DFT results

[r²SCAN+U] CaCu2O2 (Pnma): bulk modulus = 89 GPa
[r²SCAN] V6IrSi (210) surface (Pm-3): work function = 4.19 eV
[Boltzmann equation in r²SCAN] Ca3Hg3Sb4 (Cmc21): share of the lattice thermal conductivity that is tunnelling between modes at 300 K by the Boltzmann equation in r2SCAN = 39.45 %, mean width of the phonons, as a share of their frequency, at 300 K by the Boltzmann equation in r2SCAN = 6.26 %
[HSE] Ba2AgCd2V3O12 (I41/acd): calculated band gap = 4.15 eV